First-principles data

C8H5ClN4 (P-1) (at 3 GPa) was studied in rVV10 (remark: without LO-TO splitting), where its highest-frequency Γ mode without LO–TO splitting equals 3161 1/cm.
Within r2SCAN, hexagonal close-packed Mg (remark: without LO-TO splitting) is found to have a highest-frequency Γ mode without LO–TO splitting of 264 1/cm. As measured, it has a highest zone-centre phonon of 7.23 THz, or 241 cm⁻¹ (hcp, 290 K, Γ3+ mode, from force-constant fit to measured phonon data).
Within LDA+SOC, ordered Cs0.5K0.5CaSb (P4mm) (remark: without LO-TO splitting) is found to have a highest-frequency Γ mode without LO–TO splitting of 204 1/cm.
Within PET-OMat-S (machine-learned potential), PbSiCSn (Pmm2) (remark: without LO-TO splitting) is found to have a highest-frequency Γ mode without LO–TO splitting of 692 1/cm.
Ba2SnBi2 (Cmc21) was studied in PET-OMat-S (machine-learned potential) (remark: without LO-TO splitting), where its highest-frequency Γ mode without LO–TO splitting equals 126 1/cm.
Within PET-OMat-S (machine-learned potential), In2PdAg2Co (P3m1) (remark: without LO-TO splitting) is found to have a highest-frequency Γ mode without LO–TO splitting of 163 1/cm.
MnMg3O4 (Cmmm) was studied in PBEsol (remark: not the ground state; without LO-TO splitting), where its highest-frequency Γ mode without LO–TO splitting equals 551 1/cm.
Within PET-OMat-S+D3(BJ) (machine-learned potential), C8H6N2S6 (P21/c) (remark: without LO-TO splitting) is found to have a highest-frequency Γ mode without LO–TO splitting of 3096 1/cm.